Calculated properties

Within PET-OMat-S (machine-learned potential), a sheet of TiSSe is found to have a formation enthalpy of -1.21 eV per atom.
Within MACE-MPA-0 (machine-learned potential), trigonal MnTaP2 (P-3m1) is found to have a formation enthalpy of -0.68 eV per atom.
orthorhombic Cs2Au2Br3Cl3 (Fmm2) was studied in PBEsol, where its formation enthalpy equals -1.07 eV per atom.
Within PBE+D3(BJ), trigonal ZrTiS3Se (P3m1) is found to have a formation enthalpy of -1.45 eV per atom.
tetragonal MnCo7 (P4/mmm) was studied in PBEsol, where its formation enthalpy equals 0.10 eV per atom.
Within PBEsol, hexagonal Ni3P (P63/mmc) is found to have a formation enthalpy of -0.32 eV per atom. Measurements on Ni3P (I-4) find a formation enthalpy of -50.2 kcal/mol, or -0.544 eV/atom (298 K).
Pb2ZrSnO6 (R3m) was studied in MACE-MPA-0 (machine-learned potential), where its formation enthalpy equals -2.07 eV per atom.
hexagonal SiC (P63/mmc) was studied in LDA, where its formation enthalpy equals 0.46 eV per atom. In the lab, SiC (cubic, beta, F-43m) shows a formation enthalpy of -65.3 kJ/mol, or -0.338 eV/atom (298.15 K).